{"formula": "MgInGaTe₄ (magnesium indium gallium telluride)", "sg": "I4̄, #82", "xc": "r2SCAN+rVV10", "V/N [A^3/atom]": 33}